DFT results

Formula; Space group; Case; Functional; Harmonic average of the effective mass of holes over crystal directions [mₑ]; ΔE vs. the undeformed cell [meV per atom]; Tangential stress [GPa]
PbSi9; I-4; +3.6% shear strain between [110] and [001]; r2SCAN; 0.219; 6.370; 2.626